First-principles data

orthorhombic Ga2InP3 in Pmn21, In_Ga^0 (site 2 of 2), 24-atom supercell, referenced to the pure elements by LDA (remark: doubtful: it includes the strain energy of another functional's geometry) => formation energy E_f 0.39 eV
hexagonal Rh6LaGe3As in P-6m2, Zn_Ge, 1 out of 9 by rev-vdW-DF2 (remark: doubtful: it includes the strain energy of another functional's geometry) => energy of substitution 0.82 eV